DFT results

Calculations on a P_Se center (site 3 of 5) in ordered Hf0.2Zr0.8Se2 in C2/m, No. 12 (1 out of 30) with optB88-vdW yield a computed maximum gap around the Fermi energy of 0.271 eV and a computed E_gap (HOMO-LUMO) of 0.000 eV.
Calculations on a V_Sc^{0} center (site 2 of 2) in Sc4In3N7 in Immm, No. 71 (28-atom supercell) with r²SCAN+rVV10 yield a total spin magnetic moment of the cell of 2.972 μB and a maximum local spin moment of 0.448 μB.
Calculations on a sheet of SnAt2 in P63mc, No. 186 (1L) with r²SCAN+rVV10 yield an average nearest-neighbor distance ⟨d_NN⟩ of 3.263 Å, a vertical height h between the lowest and highest atoms of 3.895 Å and a lattice parameter a of 4.535 Å.
Calculations on the (100) ordered In0.6Al0.4P0.6As0.4 surface in Imm2, No. 44 (6.1 Å thin film) with sX-LDA yield a conduction band minimum below the vacuum level of 4.9 eV.
Calculations on orthorhombic perovskite YGaO3 with hybrid DFT (HSE06) yield a computed band gap of 5.8 eV.
Calculations on Ti8AlS9 in R3m, No. 160 (far configuration) with DFT (LDA) yield a density of states N(E) averaged over approximately E_F ± 0.4 eV of 0.412 states/eV per atom.
With DFT (r2SCAN), we obtain for a Ta_Y center in YAP (YAlO3) (1 out of 8) an energy of substitution of 6.7 eV.
With DFT (r2SCAN), we obtain for a V_Ti^{0} center (11-fold site) in Ti6PtTe2 in P-62m, No. 189 (27-atom supercell) a density of states N(E) averaged over approximately E_F ± 0.4 eV of 0.817 states/eV per atom.
With DFT (r2SCAN), we obtain for CsAuC2 in C2/m, No. 12 a volume of 30 Å^3/atom.
With optB88-vdW, we obtain for HfAgCuIn in F-43m, No. 216 (remark: doubtful: it includes the strain energy of another functional's geometry) a ΔE_f of -0.1 eV/atom.
Calculations on AcAt3 in P63/m, No. 176 with hybrid DFT (HSE06) yield a computed band gap of 3.2 eV.
With PET-OMat-S (machine-learned potential), we obtain for the (10-10) CdSn3Se4 surface in R-3m, No. 166 (4.8 Å thin film) a surface energy per unit area of 0.2 J/m^2.
Calculations on the (001) surface of Pd7Cu4In in P-1 (6.6 Å film) with hybrid DFT (HSE06) (remark: doubtful: it includes the strain energy of another functional's geometry) yield a surface energy per unit area of 1.3 J/m^2.
With DFT-PBEsol, we obtain for In substituting for Pd (4-fold site) in Sr2PtPd3Si4 in C222 (1 in 9) an energy of substitution of 1.4 eV.
With DFT (LDA), we obtain for Sc substituting for Pb in α-PbO2 in Pbcn (1 in 8) a total spin magnetic moment of the cell of 1.031 μB and a maximum local spin moment of 0.476 μB.
Calculations on a neutral In-on-Au antisite (next to 1 Au, 1 In and 6 Sn) in Au2InSn3 in P-6m2 (36-atom cell, from the pure elements) with WC (remark: doubtful: it includes the strain energy of another functional's geometry) yield a formation enthalpy of 0.3 eV.
Calculations on a F_i^{0} center in ZrP2O6F2 in P-3, No. 147 (33-atom supercell) with DFT (LDA) (remark: doubtful: the moment doesn't fit the electron count, so bands are partly filled on this k-mesh) yield a total spin magnetic moment of the cell of 0.556 μB and a maximum local spin moment of 0.045 μB.
With MS-B86bl, we obtain for the (110) Au4Sn2Bi3 surface in C2/m, No. 12 (7.9 Å thin film) a density of states N(E) averaged over approximately E_F ± 0.2 eV of 0.357 states/eV per atom.
Calculations on orthorhombic LaInO3 in Pnma with DFT (LDA) yield a ΔE_f of -2.8 eV/atom.
With HSE06+D3(BJ), we obtain for Al substituting for Ga in InGaSSe in C2/m (1 in 6) (remark: doubtful: it includes the strain energy of another functional's geometry) an energy of substitution of -0.5 eV.
Calculations on the (110) surface of Ta5Mo4 in I4/mmm (13.6 Å film) with DFT (LDA) yield a computed band gap of 0.0 eV.
Calculations on the (110) surface of Ca2LaIr in Pnma (8.9 Å film) with SevenNet-0 (machine-learned potential) yield a surface energy per unit area of 0.4 J/m^2.
With DFT-PBEsol, we obtain for a sheet of Ni5AlSe2 an E_vac − E_F of 4.8 eV.
With HISS, we obtain for the (11-20) ordered MnAs0.5Sb0.5 surface in P-6m2, No. 187 (5.6 Å thin film) an E_vac − E_F of 4.5 eV.